| Formula | Space group | Case | Functional | Remark | net spin magnetisation per cell [Bohr magnetons] | Largest single-site spin moment (m_max) [Bohr magnetons] |
|---|---|---|---|---|---|---|
| Cd6STe5 | P3m1, no. 156 | substitutional Bi impurity at the Te site (Bi_Te) (site 1 of 5), substituted fraction x = 1/15 | DFT-HSE06 | doubtful: the k-mesh, or the interpolation on it, may be too coarse | 0.000 | 0.000 |